First-principles data

With BLYP, we obtain for a neutral Ba vacancy (14-fold site) in Ba3Sr3GaBiO2 (space group P-4m2) (30-atom cell, from the pure elements) (remark: doubtful: it includes the strain energy of another functional's geometry) an E_form of 0.13 eV.
Calculations on the (001) facet of FeB-type TiB (11.3 Å thick layer) with DFT (r2SCAN) yield a theoretical E_gap of 0.00 eV. Experimentally, bulk TiB (Pnma) has a band gap of 0 eV (a metal, no gap).
Calculations on the (11-20) facet of O3-type NaCrS₂ (8.8 Å thick layer) with DFT (LDA) yield an electron work function of 4.29 eV.
Calculations on the (101) facet of TlSe-type TlInTe₂ (10.9 Å thick layer) with DFT (r2SCAN) yield an IP of 5.07 eV.
With DFT (LDA), we obtain for a nanosheet of TiS₂ (space group P-3m1, No. 164) (number of layers: 1) a cleaving energy of 0.40 J m⁻².
Calculations on the (110) facet of rocksalt BaO (space group Fm-3m, No. 225) (7.9 Å thick layer) with WC (remark: doubtful: it includes the strain energy of another functional's geometry) yield a surface energy of 0.64 J m⁻².
With PBE+rVV10L, we obtain for CdGeN2 (space group P3m1) (remark: doubtful) a density of states N(E) averaged over approximately E_F ± 0.4 eV of 0.114 states/eV per atom.
With DFT-PBE, we obtain for the (110) surface of MnNiAs (space group F-43m) (10.0 Å film) an average nearest-neighbor distance of 2.401 Å, a film thickness measured between the outermost atomic centers of 7.979 Å and a minimum distance between any two atoms of 2.353 Å.